O vacancy close to the o-Hf0.5Zr0.5O2(100)/a-Al2O3 heterointerface, in the amorphous Al2O3, 0.7 Å away from interface 1 | TASK (remark: one site in one model; the same calculation in HSE06 missed its lab check) | position of the +1/0 level above the valence-band top of orthorhombic Hf0.5Zr0.5O2: 4.41 eV
Zr on Si's site near the interface of orthorhombic Hf0.5Zr0.5O2(100) on amorphous SiO2, 1.1 Å into the amorphous SiO2 from interface 1, at a site bonded to 4 O | DFT-r2SCAN (remark: one site in one model; involves a charge at which the stack's own anions bond to each other; the same calculation in HSE06 missed its lab check) | position of the +2/0 level above the valence-band top of orthorhombic Hf0.5Zr0.5O2: 0.50 eV